DFT results

cubic WCo₄Cu [F4̄3m] | r2SCAN | computed VBM–CBM gap: 0.00 eV
tetragonal Sr₄Zn₈SnGeSi₆ [I4̄2m], at p = 2.5 GPa | r2SCAN | computed VBM–CBM gap: 0.00 eV
orthorhombic Co₂PtAl₄ [Imm2] | vdW-DF-cx | computed VBM–CBM gap: 0.00 eV
monoclinic HgSiSe [P2₁/m] | HSE06 | computed VBM–CBM gap: 0.00 eV
VPO5 [P42/mbc] | PBEsol | computed VBM–CBM gap: 1.81 eV
trigonal Co₄Pt₃Ni₃ [P3m1] | r²SCAN+rVV10 | computed VBM–CBM gap: 0.00 eV
tetragonal Ge₂Mg₃ZnO₆ [P4mm] | HSE06 | computed VBM–CBM gap: 1.69 eV
orthorhombic BaAu₂HfS₄ [I222] | optB86b-vdW | computed VBM–CBM gap: 1.33 eV